{"compound": "Cs2KLa3Te3Se3", "space_group": "P1", "method": "HISS+SOC", "remark": "doubtful: it includes the strain energy of another functional's geometry", "E_mix (ref. Cs2KLa3Te6 and Cs2KLa3Se6, both C2/m) [meV per atom]": 7.875}